Crystal & Symmetry & System & Functional & Remark & Result \\
\hline
CdBaOPo & No. 186 & neutral oxygen-site vacancy ($\mathrm{V_{O}}$), 32 atoms per supercell, pure elements as reference & DFT-HSE06 & doubtful: it includes the strain energy of another functional's geometry & defect formation enthalpy ΔH$_f$ 3.42 eV \\
Al$_2$PtRhLa & No. 129 & - & DFT-r2SCAN & - & E$_{form}$ -1.14 eV per atom \\
Zr$_5$C$_4$ & No. 166 & (10$\bar{1}$1) surface plane, 5.7 Å thick film & DFT-HSE06 & doubtful: it includes the strain energy of another functional's geometry & surface energy σ 3.24 J/m^2 \\
AlFeRuTi & No. 216 & - & LDA+SOC & - & DOS within ~0.2 eV of E$_F$ 1.012 states/eV per atom; maximum spin magnetic moment on a single atom 0.630 μ_B; maximum absolute site-resolved orbital moment m$_{orb}$ 0.042 μ_B \\
ordered Ag$_2$HgSi$_{0.5}$Ge$_{0.5}$STe$_3$ & No. 8 & - & DFT-HSE06 & - & atomic volume 30.0 A^3/atom \\
CrB-type MnB & - & chromium substitutional on manganese ($\mathrm{Cr_{Mn}}$), site fraction 1/12 & PBEsol+DMFT & - & largest lasting magnetic moment of any d shell in the paramagnetic regime 1.330 μ_B; largest instantaneous d-shell magnetic moment 2.276 μ_B \\
NpTe & No. 221 & (110) surface plane, 7.8 Å thick film & HSEsol & - & maximum spin magnetic moment on a single atom 4.158 μ_B \\
Sc6Al2O & Fm-3m & (111) surface, 15.2 Å film & r2SCAN+rVV10 & - & DOS within ~0.2 eV of E$_F$ 1.107 states/eV per atom \\